The etch step (*Ge)2SiCl2 + HCl(g) → (*Ge)SiCl3 + *GeH (HCl breaking the Si-Ge back bond; once the site has reacted with 1 Cl2; Ge in place of two of the site's Si neighbours) on (2×1) Si(100) with Cl on every dimer atom, one each (simulation cell with a 1.18 nm² cross-section parallel to the surface) was studied in transition-state theory on r2SCAN+rVV10 (remark: this method missed its lab check on barriers; a lower path may exist; includes the strain of a crowded layer), where its log10 of the reaction rate per free site (s⁻¹) from the gas at 1 Torr and 25 °C equals -25.2, its log10 of the reaction rate per free site (s⁻¹) from the gas at 1 Torr and 250 °C equals -13.3, its log10 of the reaction rate per free site (s⁻¹) from the gas at 1 Torr and 600 °C equals -6.8, its lg(k/s⁻¹) at 25 °C, reactant already adsorbed equals -19.1 and its lg(k/s⁻¹) at 250 °C, reactant already adsorbed equals -6.2. An O atom (bonded to 2 In and 1 Ga; 2.76 Å from the defect) at an O vacancy holding two H (charge +2; as one H on metal and a hydroxyl; the missing O was bonded to 1 In and 2 Ga; nearest metals Ga at 1.8 Å, Ga at 1.9 Å, In at 2.4 Å, Ga at 3.4 Å and In at 3.8 Å) in amorphous indium-gallium oxide (1:1 In:Ga) was studied in LAK on r2SCAN geometries (remark: such values missed their lab check; a learned potential made the glass), where its ¹⁷O quadrupole coupling constant (C_Q) equals 3.26 MHz. MgAg2Zn (Fm-3m) was studied in LAK (remark: not checked against measurements), where its ρλ at constant λ equals 8.78 ×10⁻¹⁶ Ω m². The reaction O-H* + Ru(cymene)(chd) → O-Ru(chd)(cymene·H)* (Ru(cymene)(chd) = (1,3-cyclohexadiene)(p-cymene)ruthenium) on amorphous WO3 with 4.1 OH/nm² (model of the native oxide on W) (A = 1.46 nm², P = 10 Pa) was studied in transition-state theory on optB88-vdW//r2SCAN+rVV10 (remark: r2SCAN+rVV10 missed its lab check on sticking probabilities; a lower path may exist; an electron probably moves on adsorption; one patch of a glass that a learned potential made; the adsorbed molecule is an ion; the product can fall back, so it assumes a further step that takes 1 s), where its base-10 logarithm of the per-site net rate in s⁻¹ at 150 °C, assuming no competing reactions equals -7.1, its base-10 logarithm of the per-site net rate in s⁻¹ at 250 °C, assuming no competing reactions equals -4.7, its base-10 logarithm of the per-site net rate in s⁻¹ at 350 °C, assuming no competing reactions equals -4.8 and its base-10 logarithm of the per-site net rate in s⁻¹ at 450 °C, assuming no competing reactions equals -6.2.